MgHfPtZn (F-43m); vdW-DF-C09; density of states N(E) averaged over approximately E_F ± 0.4 eV 0.418 states/eV per atom
Ti3Ni (Imm2), substitutional aluminum on the nickel site, 11.1% Al; BEEF-vdW; density of states N(E) averaged over approximately E_F ± 0.4 eV 1.220 states/eV per atom
Ru2Co3 (P3m1), substitutional palladium on the cobalt site (site 4 of 6), 16.7% Pd; HSE06 (remark: doubtful: the run may have ended in a false, metastable or unconverged electronic or spin state); density of states N(E) averaged over approximately E_F ± 0.4 eV 0.453 states/eV per atom; degree of spin polarisation around E_F -16.16 %; total magnetic moment per cell 11.44 μ_B; maximum atom-resolved spin moment 2.246 μ_B
MgScTiS4 (Imma), neutral magnesium vacancy, 28-atom cell; PBEsol; density of states N(E) averaged over approximately E_F ± 0.4 eV 0.424 states/eV per atom; degree of spin polarisation around E_F 15.35 %; total magnetic moment per cell 0.854 μ_B; maximum atom-resolved spin moment 0.267 μ_B
YPdAs2 (C2/m), Au substituting for Pd, 1 in 8; HSE06 (remark: doubtful: the cells may differ in a second way, such as a distortion that only some of them made, so their differences needn't come from the stated change); density of states N(E) averaged over approximately E_F ± 0.4 eV 0.423 states/eV per atom
La5CSe4 (I4), substitutional tellurium on the selenium site, 1 in 12; r2SCAN+SOC; density of states N(E) averaged over approximately E_F ± 0.4 eV 0.465 states/eV per atom
La2Pd4InSi3 (P-4m2), neutral interstitial hydrogen, 30-atom cell; r2SCAN+SOC; density of states N(E) averaged over approximately E_F ± 0.4 eV 0.498 states/eV per atom
UPd5Al2 (Fmmm); PBEsol; density of states N(E) averaged over approximately E_F ± 0.4 eV 0.991 states/eV per atom; degree of spin polarisation around E_F 74.13 %; maximum atom-resolved spin moment 1.882 μ_B
LaYNi2Ge4 (C2), As substituting for Ge (site 1 of 4), 1 in 16; BEEF-vdW; density of states N(E) averaged over approximately E_F ± 0.4 eV 0.438 states/eV per atom
FeIr6Pt (P4/mmm); optB86b-vdW; density of states N(E) averaged over approximately E_F ± 0.4 eV 1.199 states/eV per atom; degree of spin polarisation around E_F 14.25 %; maximum atom-resolved spin moment 2.327 μ_B
PtAu2Zn (P4mm), substitutional copper on the zinc site, 1 in 8; r2SCAN; density of states N(E) averaged over approximately E_F ± 0.4 eV 0.282 states/eV per atom
HfPt5Al (P4/mmm), neutral aluminum interstitial, 28-atom cell; PBEsol; density of states N(E) averaged over approximately E_F ± 0.4 eV 0.137 states/eV per atom
Heusler ScPd2Al; LDA; density of states N(E) averaged over approximately E_F ± 0.4 eV 0.525 states/eV per atom
CaPt3B (P-31m), neutral Ca vacancy (14-fold site), 30-atom cell; r2SCAN+SOC; density of states N(E) averaged over approximately E_F ± 0.4 eV 0.272 states/eV per atom
WPt6Ni (P4/mmm), neutral nickel vacancy, 32-atom cell; HISS; density of states N(E) averaged over approximately E_F ± 0.4 eV 0.379 states/eV per atom; degree of spin polarisation around E_F -22.78 %; maximum atom-resolved spin moment 0.996 μ_B
ZrCoGa2 (Cmcm), neutral N interstitial, 32-atom cell; r2SCAN+rVV10; density of states N(E) averaged over approximately E_F ± 0.4 eV 0.494 states/eV per atom